Task: estimate the PBEsol result for the ordered InP$_{0.5}$Sb$_{0.5}$(11-20) surface (R3m, no. 160) (6.6 Å film).
Answer: surface energy 0.51 J/m²

Q: What does r2SCAN give for the ordered Hf$_{0.6}$Zr$_{0.4}$N(010) surface (Immm, no. 71) (6.8 Å film)?
A: The surface energy is 1.61 J/m².

Task: estimate the r2SCAN result for Si$_{2}$GeC (P-4m2, no. 115) (remark: doubtful: it includes the strain energy of another functional's geometry).
Answer: energy of mixing from SiC and SiGe in the F-43m structure 458.3 meV/atom

Q: What does PBEsol give for the Cd$_{3}$STe$_{2}$(100) surface (I-4m2, no. 119) (9.1 Å film)?
A: The electron affinity is 4.28 eV.